When the (110) surface of Ti2ReIn [Fm-3m] is calculated with DFT (r2SCAN), the surface formation energy is 1.78 J/m^2.